Calculated properties

When a free-standing 0.77 nm diameter [110] nanowire of Os2Al3 (space group I4/mmm) (15 atoms per repeat, as Al9Os6) is calculated with r²SCAN (remark: magnetic here, unlike the bulk, perhaps spuriously), the average bond length change upon relaxation from the ideal cut is -1.8 % and the max. NW cross-sectional width (nucleus to nucleus) is 6.9 Å. We ran r²SCAN on a free-standing 0.56 nm diameter [10-10] nanowire of Al3Ir (space group P63/mmc) (12 atoms per repeat, as Al9Ir3) (remark: partly reconstructed from the ideal cut) and found that its average bond length change upon relaxation from the ideal cut is 1.0 % and its max. NW cross-sectional width (nucleus to nucleus) is 4.8 Å.